Computed values

crystal & system & theory & isotropic hyperfine parameter A_iso of ¹⁴N [MHz] & dipolar hyperfine coupling T of ¹⁴N (A∥ = A_iso + 2T) [MHz] & C_Q(¹⁴N) [MHz] & atomic spin population (Voronoi partitioning) [electrons] \\
\hline
beta-trisilicon tetranitride & Oᵢ–Oᵢ center, charge -1, spin 1/2, about C1 symmetry, nucleus: N with 1 N at 1.36 Å and 2 Si at 1.71 to 2.14 Å, part of the defect and with the most spin & DD-PBE0 on HSE06 geometries & 43.2 & 38.4 & -4.65 & 0.685 \\